Computed values

## In5 Ru1 Y1 [P4/mmm]
PBEsol results
wavenumber of the lowest-lying optical phonon at the Brillouin zone centre (negative if imaginary): 71.40 cm⁻¹
phonon-limited basal-plane resistivity at 300 K: 16.50 μΩ cm
phonon-induced electrical resistivity in the c direction at 300 K: 19.31 μΩ cm
λ: 0.282
average distance an electron travels between collisions at 300 K: 10.07 nm

## Ge1 N2 Sn1 [P6_3/mmc]
PET-OMat-S (machine-learned potential) results
wavenumber of the lowest-lying optical phonon at the Brillouin zone centre (negative if imaginary): 33.56 cm⁻¹

## Cd4 Hg1 S4 Te1 [Imm2], +1% biaxial strain parallel to (001)
PET-OMat-S (machine-learned potential) results
wavenumber of the lowest-lying optical phonon at the Brillouin zone centre (negative if imaginary): 27.23 cm⁻¹

## Au2 Ca1 S1 Si1 Te3 [Cm]
PET-OMat-S (machine-learned potential) results
wavenumber of the lowest-lying optical phonon at the Brillouin zone centre (negative if imaginary): 17.96 cm⁻¹